First-principles data

Q: What does DFT-HSE06 give for Bi<sub>2</sub>ZrO<sub>4</sub>F<sub>2</sub> in Aea2?
A: The theoretical E<sub>g</sub>^dir is 4.13 eV, the density is 7.20 g cm⁻³ and the energy above the convex hull of competing phases is 100 meV atom⁻¹.

Q: What does r2SCAN, harmonic give for Cu9Be4AuSi4B2S20 in I-4 (element: Au)?
A: The lowest Γ-point optical phonon frequency (r2SCAN, negative if imaginary) is 29 cm^-1, the r2SCAN maximum zone-center phonon frequency without the nonanalytic correction is 629 cm^-1, the ω<sub>min</sub> at cell-doubling q-points (r2SCAN, negative if imaginary) is 27 cm^-1, the largest imaginary phonon frequency (r2SCAN, given as negative, 0 if none) is 0 cm^-1, the ω<sub>max</sub> (r2SCAN) is 636 cm^-1 and the mean phonon wavenumber at the r²SCAN level is 290 cm^-1.

Q: What does r2SCAN+U give for Cs3Cu5O4 in P21/c?
A: The B<sub>0</sub> is 23 GPa.

Task: estimate the DFT-r2SCAN result for Y<sub>2</sub>B<sub>5</sub> in P2<sub>1</sub>/c.
Answer: total magnetic moment per atom 0.00 μB per atom

Q: What does DFT-r2SCAN give for Rb<sub>2</sub>ZnAlAs<sub>2</sub>Br in I-4m2?
A: The modulus of rigidity is 17 GPa and the tensile modulus is 43 GPa.

Q: What does DFT-HSE06 give for 2H-WTe<sub>2</sub>?
A: The theoretical E<sub>g</sub>^dir is 1.35 eV.

Q: What does DFT-r2SCAN give for the Ca<sub>6</sub>La<sub>6</sub>ScGa<sub>6</sub>Al<sub>6</sub>Hf<sub>6</sub>SbO<sub>48</sub>(10-11) surface in R-3 (remark: perhaps lowered by a distortion)?
A: The surface energy σ is 1.50 J/m^2.

Q: What does derived from AMSET without the carriers' screening of phonons (r2SCAN's bands fitted to HSE06's, with spin-orbit coupling), and from the phonons' Boltzmann equation (r2SCAN) give for Co<sub>4</sub>Ge<sub>3</sub>Sb<sub>6</sub>Te<sub>3</sub> in R-3 (temperature: 300)?
A: The maximum n-type thermoelectric figure of merit at 300 K using the computed κ<sub>L</sub> is 0.31.

Task: estimate the r2SCAN+rVV10 result for chalcopyrite BeGeAs<sub>2</sub> (temperature: 300).
Answer: lattice thermal conductivity along the most conductive direction at 300 K (BTE, r2SCAN) 47.65 W/(m·K), isotopically pure average lattice thermal conductivity at 300 K (r2SCAN, BTE) 49.71 W/(m·K), four-phonon scattering fraction for heat-carrying modes at 300 K from the Boltzmann transport equation with r2SCAN 6.1 %, phonon mean free path at 50% cumulative lattice thermal conductivity at 300 K (BTE, r2SCAN) 389.2 nm, lattice thermal conductivity along the a axis at 300 K from the Boltzmann transport equation with r2SCAN 47.65 W/(m·K) and r2SCAN lattice thermal conductivity κ<sub>L</sub> in the b direction at 300 K from the phonon Boltzmann equation 47.65 W/(m·K)

Q: What does r2SCAN with the coupling to phonons give for ZrSi2-type TiGe<sub>2</sub> (spin-orbit: if heavy)?
A: The r2SCAN electronic specific heat coefficient γ, including any spin-orbit correction is 2.38 mJ/(mol K²).

Task: estimate the r2SCAN+rVV10 result for BiZn<sub>2</sub>AlTe<sub>2</sub> in P3m1.
Answer: modulus of rigidity 25 GPa and tensile modulus 65 GPa

Task: estimate the DFT-HSE06 result for TlBa<sub>2</sub>NbO<sub>6</sub> in R-3.
Answer: theoretical band gap 3.71 eV